Calculated properties

crystal & space group & case & functional & remark & result \\
\hline
amorphous InGaZnO4 (cooled at 3 K/ps) & - & Ga atom (bonded to 5 O; to 4 O without the defect; 3.65 Å from the defect) at an O vacancy holding one H (charge -1; as H on metal; the missing O was bonded to 1 In, 1 Ga and 2 Zn; nearest metals Ga at 1.2 Å, Ga at 1.7 Å, Ga at 2.8 Å, Zn at 3.0 Å and In at 3.3 Å) & r2SCAN & such values missed their lab check; a learned potential made the glass; it may ionize in a larger cell; metals trap two of the electrons, and in HSE06 such forms are almost never as stable as charge +1 & quadrupole coupling C_Q of ⁷¹Ga 17.8 MHz; field-gradient asymmetry η 0.53 \\
a-In-Ga-Zn-O (In:Ga:Zn = 3:1:2) containing an H_i defect & - & 168-atom model no. 5 & r2SCAN & a learned potential made the glass; not checked against measurements; the RPA puts such levels lower in energy; the trap may ionise in a larger cell & transition level below conduction band (+1/-1, between each charge's most stable site) -0.92 eV \\
gas-phase reaction Ge(SiMe3)4 → Ge(SiMe3)3 + SiMe3 & - & - & a collision-limit estimate on PBE0-D3(BJ) & not checked against measurements & log10 of an upper bound on the high-pressure rate constant in s⁻¹ (200 °C) -11.9; log10 of an upper bound on the high-pressure rate constant in s⁻¹ (300 °C) -6.1; log10 of an upper bound on the high-pressure rate constant in s⁻¹ (400 °C) -2.0 \\
amorphous In-Ga oxide (In:Ga = 1:1) & - & mean spectrum of 8 random O atoms, defect-free, quenched sample 1, 1 eV broadening, energy scale calibrated to ZnO's measured peak & r2SCAN with half a core hole & such values missed their lab check; a learned potential made the glass & onset of the O K-edge absorption (where the cross-section reaches 0.25 Mb) 531.58 eV; centroid of the O K-edge absorption (over 528 to 548 eV) 538.82 eV; peak energy of the O K-edge absorption (1st of 2 peaks) 535.0 eV; peak energy of the O K-edge absorption (2nd of 2 peaks) 538.4 eV \\
a single Ti adatom on one layer of pseudomorphic Ti on Ta(110) & - & - & RPBE & not checked against measurements; functionals disagree on its spin; the added element's arrangement is assumed & hopping diffusion barrier in the easiest direction 0.048 eV \\
a-HfO$_2$ surface, OH coverage 6.7 nm⁻² & - & etch step *Hf + *OH + HF(g) → *Hf-F + H2O(g) (HF turning OH into H2O), 1.19 nm² surface cell & HSE06-D3(BJ)//r2SCAN+rVV10 & not checked against measurements; a better way to the gas may need less; one patch of a glass that a learned potential made; other bonds change too & overall barrier (largest rise from any state to a later one, desorption included) 0.85 eV \\
CsCl-type AlRu & - & substitutional S impurity at the Al site & PBEsol & not checked against measurements & change in formation energy at a hydrostatic volume change of -1.5% -56 meV; change in formation energy at a hydrostatic volume change of +1.5% 53 meV; change in formation energy at -2% biaxial strain in the (001) plane -56 meV; change in formation energy at +2% biaxial strain in the (001) plane 101 meV; change in formation energy at -1% strain under uniaxial stress along [100] -10 meV; change in formation energy at +1% strain under uniaxial stress along [100] 16 meV \\
polar Pca2₁ phase of HfO$_2$ with 6.25 cat.% Y and 6.25 cat.% Nb & - & cell and ions relaxed to zero stress, single Hf$_{28}$Y$_2$Nb$_2$O$_{64}$ SQS cell & r2SCAN+rVV10 & - & mean static permittivity (at fixed strain) 22.2; static permittivity along the long axis a (at fixed strain) 19.7; static permittivity along b (at fixed strain) 24.2; static permittivity along the polar axis c (at fixed strain) 22.6 \\
dication [Sr(NH$_3$)(H$_2$O)$_8$]²⁺ in water & - & tricapped trigonal prismatic, singlet & ωB97M-V/SMD//B3LYP-D4 with 12 explicit outer waters & - & total intrinsic atomic orbital charge on the outer waters 0.51 e \\
wurtzite GaN with Sr on 8.33% of the cation sites and Si on 8.33% of the cation sites & - & stress-free, one quasi-random Ga40Sr4Si4N48 cell & LDA & not checked against measurements & lattice constant a 3.191 Å; lattice constant c 5.205 Å \\
clean Si(001) 2×1 & - & reaction SiH4(g) → SiH3* + H* (dissociative adsorption) at the two atoms of one dimer (bare Si and bare Si), 2.36 nm² surface cell & transition-state theory on r2SCAN+rVV10 & this method missed its lab check on barriers & log10 of the rate constant of crossing the barrier in s⁻¹ (from the adsorbed state, 800 °C) 11.0; log10 of the rate constant of crossing the barrier in s⁻¹ (from the adsorbed state, 1000 °C) 11.1 \\
the reaction SiCl2CH3* → SiClCH3* + Cl* on Si-terminated IrSi(011) (axes b < a < c) & - & - & RPBE//rev-vdW-DF2 & not checked against measurements & reaction energy (each species adsorbed separately) -0.64 eV \\
TiCl4(ads) + AlCl3(ads) → AlCl4(ads) + TiCl3(ads) on Al-terminated γ-TiAl(110) & - & - & harmonic transition-state theory on RPBE//rev-vdW-DF2 & may include the slab's own magnetism; close to its periodic image, so may depend on the cell's size & log10 of the backward rate constant in s⁻¹ (300 °C, per site at unit coverages) 7.7 \\
gas-phase dipolar dissociation TiCl$_3$(OAc) + e⁻ → TiCl$_3$⁻ + OAc⁺ (rearranged) + e⁻ & - & - & r2SCAN-D4//ωB97X-D3(BJ) & not checked against measurements & thermochemical threshold energy at 0 K 10.23 eV \\
disordered RuO2 layer on Ru(0001), with 3.8 OH per nm² (a model of ruthenium's native oxide) & - & reaction OH* + BuPO3H2 → O2P(OH)Bu* + H2O (BuPO3H2 = butylphosphonic acid), 1.57 nm² cell, gas at 10 Pa & transition-state theory on rev-vdW-DF2//r2SCAN+rVV10 & this method missed its lab check on sticking probabilities; a lower, reacted state exists; its electronic state is in doubt; no saddle was found; one patch of a glass that a learned potential made; the path is probably at a poor site; with estimated vibrations & log10 of the net rate per site in s⁻¹, ignoring competing reactions (150 °C) 2.8; log10 of the net rate per site in s⁻¹, ignoring competing reactions (250 °C) 4.2; log10 of the net rate per site in s⁻¹, ignoring competing reactions (350 °C) 4.0; log10 of the net rate per site in s⁻¹, ignoring competing reactions (450 °C) 3.7 \\
amorphous In-Ga-Zn oxide (In:Ga:Zn = 1:1:2) & - & O atom (bonded to 2 Ga and 1 Zn; 3.98 Å from the defect) at interstitial H (charge -1; as H on metal; nearest metals Zn at 1.7 Å, Zn at 1.7 Å, Ga at 2.5 Å, Zn at 3.0 Å and Ga at 3.2 Å) & LAK on r2SCAN geometries & such values missed their lab check; a learned potential made the glass; usually not the lowest form at this charge & quadrupole coupling C_Q of ¹⁷O 3.95 MHz \\
TiO$_2$:Er,F (rutile, 1 Er_Ti + 1 F_O in 8 f.u.) & - & most stable of the configurations tested, unstressed, monoclinic Cm, axes as in ideal rutile with a ≤ b & r2SCAN+rVV10 & not checked against measurements; undoped rutile TiO2 comes out much too soft; includes local shifts around the defects & mean polar displacement of Ti along a 0.003 Å; mean polar displacement of Ti along b 0.003 Å; mean polar displacement of Ti along c 0.004 Å \\
amorphous Ga-Zn-O with Ga:Zn = 1:2 & - & Zn atom (neighbours O at 1.98, 1.98, 2.02 and 2.36 Å; nearest metal Zn at 2.81 Å; 1.38 Å from the defect) at an O vacancy (charge +1; the missing O was bonded to 1 Ga and 2 Zn; nearest metals Zn at 1.4 Å, Ga at 1.8 Å, Zn at 3.0 Å, Zn at 3.3 Å and Ga at 3.4 Å) & HSE06 on r2SCAN geometries & not checked against measurements; a learned potential made the glass; the isotropic part lacks core polarization; this form is never the stable one in HSE06 & isotropic ⁶⁷Zn hyperfine coupling 71.2 MHz; principal ⁶⁷Zn hyperfine value (smallest in size) 62.6 MHz; principal ⁶⁷Zn hyperfine value (middle in size) 69.1 MHz; principal ⁶⁷Zn hyperfine value (largest in size) 81.7 MHz \\
two-atom system of uncharged Li and Be in free space & - & classical trajectories on the repulsive branch of the lowest potential curve found, Be impinging on stationary Li, laboratory impact energy & scalar-relativistic r2SCAN & not checked against measurements & nuclear stopping cross section (at 230 eV) 77.4 eV Å²; nuclear stopping cross section (at 690 eV) 90.8 eV Å²; nuclear stopping cross section (at 2299 eV) 77.9 eV Å² \\
B-Nb$_2$O$_5$ & - & interstitial Cl & r2SCAN with HSE06 band edges & a lower state may be missing; the host's gap is unsure & transition level above valence band (+1/-1) 2.68 eV; transition level below conduction band (+1/-1) 1.38 eV \\
Al$_3$Sc (L12, Cu3Au structure type), Σ5 (310)[001] symmetric tilt GB, Ti on Sc site & - & solute concentration at the boundary of 1 atom/1.06 nm² & PBEsol & not checked against measurements & segregation energy from a substitutional site in bulk Al3Sc (negative if bound) (most stable site) -0.24 eV \\
hcp Ru(0001) / C49 ZrSi2(001) junction & - & listed bottom to top, common cell with 17:4 surface unit cells, peak strain 1.9%, successive crystals' close-packed directions rotated 11° & PBEsol & the same calculation in r2SCAN missed its lab check; an idealized interface & work of adhesion (between the lower Ru and the upper ZrSi2) 3.86 J/m² \\
bare Ru(0001) & - & HfCl4 adsorbed on a full inhibitor layer of HCOOH (bound by HCOOH → CHO2* + ½ H2; 7.6 per nm²), 1.57 nm² cell, gas at 10 Pa & transition-state theory on rev-vdW-DF2//r2SCAN+rVV10 & not checked against measurements; with estimated vibrations & log10 of the equilibrium fractional coverage by the intact molecule, ignoring reactions (250 °C) -7.3 \\
Rh & Fm-3m & free-standing 1.32 nm thick (111) film, 6 atomic layers & RPBE on rescaled r2SCAN geometries & not checked against measurements & excess energy over the bulk crystal (0 K) 0.239 eV/atom; excess energy per nominal surface area (0 K) 1.79 J/m² \\